DFT results

r²SCAN gives Cd substituting for Sc (next to 12 Co, 1 Sc and 3 Zr) in Sc3ZrCo8 [R3m] (1 in 9) (remark: doubtful: the cells may be in different spin or electronic states, so their differences needn't come from the stated change) an average distance from the dopant site to its 16 nearest neighbors of 2.882 Å.

r²SCAN gives Si on the Bi site in cubic Ag-Sn-Bi compound Ag$_4$SnBi [F-43m] (1-in-4 replacement) an average distance from the dopant site to its 16 nearest neighbors of 3.356 Å and an atomic volume change ΔΩ/Ω$_0$ of -1.423 %.

r²SCAN predicts that K on the Sr site in monoclinic SrPt$_3$P (strontium platinum phosphide) [C2/m] (1-in-6 replacement) (remark: doubtful: the cells may differ in a second way, such as a distortion that only some of them made, so their differences needn't come from the stated change) has an average distance from the dopant site to its 16 nearest neighbors of 3.321 Å and an atomic volume change ΔΩ/Ω$_0$ of 0.262 %.

r²SCAN gives K on the Na site in cubic Na-Bi compound NaBi$_2$ [Fd-3m] (K doping level: 25%) (remark: doubtful: a reported test of magnetic order or of stability may not show what is said of it) an average distance from the dopant site to its 16 nearest neighbors of 4.007 Å and an atomic volume change ΔΩ/Ω$_0$ of 0.835 %.